- AsCs8Mo3O16(010) surface in P-1, No. 2, on: anion: r²SCAN+U E_ads(H) on an anion -2.64 eV
- NiO24Ti11(101) surface in C2/m, No. 12: r²SCAN+U E_ads(H) on an anion -2.86 eV
- ZnSc5Nb6O24 in P-1, (2-11) surface, on: anion: r2SCAN meta-GGA E_ads(H) on an anion -2.80 eV
- MnNb6O24Sc5(010) surface in P-1, No. 2, on: anion: r2SCAN meta-GGA E_ads(H) on an anion -0.99 eV